Calculated properties

Crystal, Space group, Method, K0 [GPa]
Fr2KAlCl6, Fm-3m, PET-MAD-S 1.6 (machine-learned potential), 23
IrNi3Si4Zr2, P-4m2, PET-OMat-S (machine-learned potential), 176